ωB97M-V/C-PCM//B3LYP-D4 with no outer waters gives the reaction [Cr(C2H8N2)(H2O)4]³⁺ + C2H8N2 ⇌ [Cr(C2H8N2)2(H2O)2]³⁺ + 2 H2O in aqueous solution (ligand, in any protonation state: ethylenediamine) (remark: the same calculation in ωB97M-V/SMD missed its lab check) a log10 K_assoc at T = 25 °C of 19.7.